Computed values

[PBEsol+DMFT] HfV6P4 (hafnium vanadium phosphide) [No. 187]: largest lasting moment of a d shell in the paramagnet = 0.315 μB, largest instantaneous moment of a d shell = 1.857 μB
[HSE] In2Te (indium telluride) [No. 63], (010)-oriented surface, t_film = 12.9 Å (remark: doubtful: it includes the strain energy of another functional's geometry): surface energy = 0.3 J/m2
[HSE] InAl2P2As, slab cut parallel to the (100) plane, thickness: approx. 8 Å, indexing: ordered cell, substitution: N for outermost As: electron affinity = 4.5 eV
[PBEsol+DMFT] Pd3Se2 (palladium selenide) [No. 155], (0001)-oriented surface, t_film = 5.2 Å: largest lasting moment of a d shell in the paramagnet = 0.073 μB, largest instantaneous moment of a d shell = 0.830 μB, mass enhancement of the quasiparticles = 1.110
[r²SCAN] Ga5Al2P7 (gallium aluminum phosphide) [No. 160], neutral P-on-Ga antisite defect (site 4 of 5), 42-site supercell, all Δμ = 0 relative to the elemental phases: formation energy = 3.2 eV
[r2SCAN+D4] Cu2ZnIn2Se4S [No. 8] (remark: doubtful: it includes the strain energy of another functional's geometry): formation energy = -0.6 eV/atom
[revTPSS] intermetallic Pt6GaAl [No. 123]: volume = 15 Å³/atom
[r²SCAN] intermetallic Pt3TiNi2Al9 [No. 146]: theoretical band gap = 0.0 eV